crystal; symmetry; case; method; remark; result
Nb6MoCr; I4/mmm; (100) surface, 11.3 Å film; PBEsol; -; electronic DOS in a window of about ±0.2 eV centered on the Fermi energy 1.119 states/eV per atom
Ba2CaFeO6(110) surface; Fm-3m; 11.5 Å thick layer; PBEsol; -; "electronic DOS in a window of about ±0.2 eV centered on the Fermi energy 0.438 states/eV per atom; spin polarization around the Fermi energy -87.85 %; maximum local spin moment 2.204 Bohr magnetons"
SrZn2InGa; I4mm; -; r2SCAN+SOC; -; electronic DOS in a window of about ±0.2 eV centered on the Fermi energy 0.321 states/eV per atom
LaPd7; Fm-3m; neutral missing lanthanum atom (v_La), Pd-rich environment, 32 atoms per supercell; HSE06; doubtful: it includes the strain energy of another functional's geometry; formation energy 1.2 eV
V2MoPd; P4/mmm; (110) surface, 10.8 Å film; r2SCAN+SOC; -; electronic DOS in a window of about ±0.2 eV centered on the Fermi energy 1.008 states/eV per atom
GaAlBAs3(010) surface; Cm; 5.6 Å thick layer; r2SCAN+rVV10; -; ionization potential 5.4 eV
Mo3ReS6Se2; Pmm2; neutral sulfur-on-selenium antisite (S_Se), 24-atom host supercell; r2SCAN+D3(BJ); doubtful: the cells may differ in a second way, such as a distortion that only some of them made, so their differences needn't come from the stated change; largest displacement magnitude among host-lattice atoms 0.211 angstrom
PdAu2Zn6; C2/m; (100) surface, 12.5 Å film; r²SCAN; -; specific surface energy 1.2 J m⁻²
Au2Ag(001) surface; I4/mmm; 18.4 Å thick layer; LDA; -; electronic DOS in a window of about ±0.2 eV centered on the Fermi energy 0.295 states/eV per atom
Pt3Sn; P6_3/mmc; -; HSE12s; -; computed band gap 0.0 eV
Ac2FeN3; Immm; titanium substituting for iron (Ti_Fe), site fraction 1/6; HSE06; doubtful: the moment doesn't fit the electron count, so bands are partly filled on this k-mesh; "computed HOMO-LUMO gap 0.000 eV; total magnetic moment per cell 3 Bohr magnetons; maximum local spin moment 2.943 Bohr magnetons"
MnZnTi2O6; R3; -; PBEsol+U; -; maximum local spin moment 4.587 Bohr magnetons
BaAu2GaAl; I-4m2; (100) surface, 8.9 Å film; HSE06; -; electronic DOS in a window of about ±0.2 eV centered on the Fermi energy 0.595 states/eV per atom
NbIr3; R-3m; -; r²SCAN; -; "C33 696.6 GPa; C44 205.1 GPa; Poisson's ratio ν_H in the Hill approximation 0.228; longitudinal sound velocity v_l (polycrystalline) 5.842 km s⁻¹; transverse acoustic velocity v_T in polycrystalline form 3.469 km s⁻¹; θ_D from the mean sound velocity 465.6 K"
RhNi3Si2; Pmc2_1; -; r2SCAN+rVV10; -; ΔE_f -0.6 eV per atom
Co2AuAgSn4; C2/m; -; MACE-MPA-0 (machine-learned potential); -; cell volume per atom 20 Å³/atom